Calculated properties

1. AsTeSe₂ (space group P1, no. 1): a calculation of effective masses (r2SCAN on HSE06's structure, without spin-orbit coupling) energy separation between the CBM and the opposite-spin conduction band edge 0.00 eV, CB to CB+1 separation ΔE at the CBM k-point 0.51 eV, minimum energy spacing between the highest and second-highest valence bands near the band edge 0.02 eV, hole effective mass in the lightest direction 1.94 mₑ, m_h* along the heaviest direction 7.68 mₑ, abs(E_v↑ − E_v↓) 0.00 eV
2. In2Te2Se (space group Cc): a calculation of effective masses (r2SCAN on HSE06's structure, without spin-orbit coupling) energy separation between the CBM and the opposite-spin conduction band edge 0.00 eV, CB to CB+1 separation ΔE at the CBM k-point 0.33 eV, minimum energy spacing between the highest and second-highest valence bands near the band edge 0.00 eV, hole effective mass in the lightest direction 0.62 mₑ, m_h* along the heaviest direction 2.08 mₑ, abs(E_v↑ − E_v↓) 0.00 eV
3. Zn₃BeSe₄ (space group P4̄3m, no. 215): a calculation of effective masses (r2SCAN on HSE06's structure, without spin-orbit coupling) energy separation between the CBM and the opposite-spin conduction band edge 0.00 eV, CB to CB+1 separation ΔE at the CBM k-point 0.95 eV, minimum energy spacing between the highest and second-highest valence bands near the band edge 0.00 eV, hole effective mass in the lightest direction 0.76 mₑ, m_h* along the heaviest direction 0.76 mₑ, abs(E_v↑ − E_v↓) 0.00 eV
4. Al₁₇O₂₁N₃ (space group P1, no. 1): a calculation of effective masses (r2SCAN on HSE06's structure, without spin-orbit coupling) energy separation between the CBM and the opposite-spin conduction band edge 0.00 eV, CB to CB+1 separation ΔE at the CBM k-point 1.63 eV, minimum energy spacing between the highest and second-highest valence bands near the band edge 0.02 eV, hole effective mass in the lightest direction 5.95 mₑ, m_h* along the heaviest direction 38.15 mₑ, abs(E_v↑ − E_v↓) 0.00 eV
5. ordered Mg₀.₇₅Zn₀.₂₅S (space group P4̄3m, no. 215): a calculation of effective masses (r2SCAN on HSE06's structure, without spin-orbit coupling) energy separation between the CBM and the opposite-spin conduction band edge 0.00 eV, CB to CB+1 separation ΔE at the CBM k-point 0.62 eV, minimum energy spacing between the highest and second-highest valence bands near the band edge 0.00 eV, hole effective mass in the lightest direction 1.37 mₑ, m_h* along the heaviest direction 1.37 mₑ, abs(E_v↑ − E_v↓) 0.00 eV